Pt1 S4 Sb2 in P2$_{1}$/m, monoclinic by HSE06+D3 => calculated smallest valence-to-conduction band separation at the same k-point 0.45 eV, density 6.31 g/cc